First-principles data

[r2SCAN] tetragonal HfNbAl6 [P4/mmm]: calculated band gap with SOC = 0.00 eV